First-principles data

- amorphous Hf70Ga30 oxide: r²SCAN+rVV10 (remark: a learned potential made the glass) mass density ρ_m 8.323 g/cm³, Young's modulus of elasticity 129 GPa, cation coordination number (mean) 5.83, avg. bond length 2.053 Å, ΔE_form -3.25 eV/atom
- amorphous Ga–Te–S (10 at.% Ga, 85 at.% Te and 5 at.% S): r²SCAN+rVV10 (remark: a learned potential made the glass) mass density ρ_m 5.508 g/cm³, Young's modulus of elasticity 20.6 GPa, mean coordination number 2.49, avg. bond length 2.744 Å, ΔE_form -0.0111 eV/atom
- amorphous Sb12Si6Te59S23: a learned potential ρ_mass 4.966 g/cm³, number density (ρ_N) 30.21 atoms/nm³, mean coordination number 2.573
- amorphous Al-Y-O-N (cation ratio Al:Y = 53:47, N/(N+O) = 0.39): r²SCAN+rVV10 (remark: a learned potential made the glass) mass density ρ_m 4.215 g/cm³, Young's modulus of elasticity 135 GPa, cation coordination number (mean) 4.94, avg. bond length 2.113 Å, ΔE_form -2.69 eV/atom